Computed values

When the (110) Cu2Mg3Rh surface (P4/mmm, No. 123) (11.1 Å thick) is calculated with HISS (remark: doubtful: it includes the strain energy of another functional's geometry), the surface energy is 1.30 J/m².

We ran PET-OMAD-S (machine-learned potential) on the (10-10) AuRh4Ti3 surface (R-3m, No. 166) (5.0 Å thick) and found that its surface energy is 2.01 J/m².

When the (010) Mo3Nb2Ti surface (Amm2, No. 38) (6.8 Å thick) is calculated with HISS+SOC (remark: doubtful: it includes the strain energy of another functional's geometry), the surface energy is 2.91 J/m².

We ran WC on the (11-20) AgCu surface (R-3m, No. 166) (8.3 Å thick) (remark: doubtful: it includes the strain energy of another functional's geometry) and found that its surface energy is 1.30 J/m².

When the (100) surface of BaI4 (P-1) (5.7 Å film) is calculated with MS1 (remark: doubtful: it includes the strain energy of another functional's geometry), the surface energy is 0.10 J/m².

We ran r2SCAN+rVV10 on the (100) surface of ZrNbN (P4/nmm) (8.2 Å film) and found that its surface energy is 2.69 J/m².

When the (11-20) surface of Co2AgAl (P-6m2) (5.3 Å film) is calculated with r2SCAN+rVV10 (remark: doubtful: it includes the strain energy of another functional's geometry), the surface energy is 1.72 J/m².

We ran r2SCAN meta-GGA on the (100) Pt4Si3Sr2 surface (I-4m2, No. 119) (8.3 Å thick) and found that its surface energy is 1.13 J/m².

We ran BEEF-vdW on the (100) CuIr8 surface (I4/mmm, No. 139) (16.2 Å thick) (remark: doubtful: it includes the strain energy of another functional's geometry) and found that its surface energy is 2.84 J/m².

We ran DFT (PBEsol) on the (11-20) AgAl6NiPt2 surface (P3m1, No. 156) (4.2 Å thick) and found that its surface energy is 1.49 J/m².

When the (010) N2Te3Y4 surface (C2/m, No. 12) (8.1 Å thick) is calculated with r2SCAN meta-GGA, the surface energy is 0.86 J/m².

When the (010) surface of TaRh2 (Cmmm) (11.9 Å film) is calculated with HSE06 hybrid DFT (remark: doubtful: it includes the strain energy of another functional's geometry), the surface energy is 2.85 J/m².

We ran DFT (PBEsol) on the (110) Ag3Y4Zn surface (P4/mmm, No. 123) (5.0 Å thick) and found that its surface energy is 1.16 J/m².

When the (11-20) Cd2S3Se2Zn3 surface (R3m, No. 160) (6.0 Å thick) is calculated with HSE06 hybrid DFT, the surface energy is 0.37 J/m².

We ran HISS+SOC on the (010) CdMgS2 surface (Pmc2_1, No. 26) (14.1 Å thick) (remark: doubtful: it includes the strain energy of another functional's geometry) and found that its surface energy is 0.45 J/m².

When the (010) GeSi5VW2 surface (Fmm2, No. 42) (6.8 Å thick) is calculated with DFT (PBEsol), the surface energy is 2.56 J/m².

When the (100) NiP3Si2 surface (Imm2, No. 44) (5.2 Å thick) is calculated with r2SCAN meta-GGA, the surface energy is 1.03 J/m².

When the (001) ScSiTi surface (P4/nmm, No. 129) (21.5 Å thick) is calculated with PET-OMat-S (machine-learned potential), the surface energy is 0.81 J/m².

We ran PBEsol+SOC on the (110) rock-salt plutonium monotelluride surface (8.7 Å thick) and found that its surface energy is 0.93 J/m².

We ran HSE06 hybrid DFT on the (101) PdPt5Zn4 surface (P4/mmm, No. 123) (11.1 Å thick) (remark: doubtful: it includes the strain energy of another functional's geometry) and found that its surface energy is 1.80 J/m².

We ran optPBE-vdW on the (100) surface of TaNb2W2Mo (Cmmm) (9.6 Å film) (remark: doubtful: it includes the strain energy of another functional's geometry) and found that its surface energy is 3.38 J/m².

When the (311) surface of CaF2 (Fm-3m) (8.2 Å film) is calculated with r2SCAN meta-GGA, the surface energy is 1.15 J/m². In the lab, CaF2 (Fm-3m) shows a surface energy of 0.45 J/m² (298 K).

When the (100) At2Cl2Cs2Sn surface (I4/mmm, No. 139) (11.1 Å thick) is calculated with PET-MAD-S 1.6 (machine-learned potential), the surface energy is 0.14 J/m².

We ran r2SCAN meta-GGA on the (11-20) BaGe2Ni surface (R-3m, No. 166) (6.1 Å thick) and found that its surface energy is 0.70 J/m².